In4Ga2P3As3 [Cm], neutral Ga-on-In antisite (site 4 of 4), 36-atom cell, from the pure elements by r²SCAN → defect formation energy -0.2 eV
Mo4S3Te5 [Cm], neutral Te self-interstitial (Te_i), 24-atom cell, μi = μi(pure element) by MACE-MPA-0 (machine-learned potential) (remark: doubtful: it includes the strain energy of another functional's geometry) → defect formation energy 2.7 eV
Ge3Si [P6_3mc], neutral Ge self-interstitial (Ge_i), supercell of 32 atoms, under germanium-rich conditions by MACE-MPA-0 (machine-learned potential) → defect formation energy 2.5 eV
W2SSe3 [P3m1], neutral Se-site vacancy (VSe) (site 2 of 3), 24-atom cell, μi = μi(pure element) by r2SCAN+rVV10 → defect formation energy 3.1 eV
SiGe [I-4m2], neutral Si-site vacancy (VSi) (next to 2 Ge and 2 Si), supercell of 30 atoms, under silicon-rich conditions by PET-MAD-S 1.6 (machine-learned potential) → defect formation energy 3.4 eV
CuGaSSe [I2_12_12_1], neutral Se-site vacancy (VSe), 32-atom cell, μi = μi(pure element) by PBE+D3(BJ) (remark: doubtful: it includes the strain energy of another functional's geometry) → defect formation energy 2.7 eV
SnOS [P2_13], neutral S-site vacancy (VS), 24-atom cell, μi = μi(pure element) by vdW-DF2 (remark: doubtful: it includes the strain energy of another functional's geometry) → defect formation energy 0.4 eV
Pt2SSe3 [Cm], neutral S-on-Pt antisite (SPt) (next to 2 S and 4 Se), 36-atom cell, μi = μi(pure element) by PBE+D3(BJ) → defect formation energy 1.7 eV
W4S3O5, neutral O-site vacancy (VO) (site 4 of 4) in a sheet, 36-atom cell, μi = μi(pure element) by r²SCAN → defect formation energy 4.5 eV
YGaSe3 [P3m1], neutral Se vacancy (next to 3 Ga), 35-atom cell, from the pure elements by SevenNet-l3i5+D3(BJ) (machine-learned potential) → defect formation energy 2.8 eV
TiTaSi4 [F222], neutral Ta vacancy, 36-atom cell, from the pure elements by SevenNet-l3i5 (machine-learned potential) → defect formation energy 3.0 eV
AlB2-type MnB2, neutral B-site vacancy (VB), supercell of 24 atoms, under boron-rich conditions by GGA-PBE → defect formation energy 0.7 eV
InGaSSe, neutral Se-site vacancy (VSe) in a sheet, 36-atom cell, μi = μi(pure element) by r²SCAN → defect formation energy 3.3 eV
Si4Ge3C [P-43m], neutral Ge-site vacancy (VGe), 32-atom cell, μi = μi(pure element) by PET-OMAD-S (machine-learned potential) → defect formation energy 1.8 eV
AgCd2AlTe4 [Pmm2], neutral Te-on-Cd antisite, 32-atom cell, from the pure elements by r²SCAN → defect formation energy 2.2 eV
InGaSb2 (indium gallium antimonide) [Cm], neutral Ga-site vacancy (VGa), 36-atom cell, μi = μi(pure element) by GGA-PBEsol (remark: doubtful) → defect formation energy 0.5 eV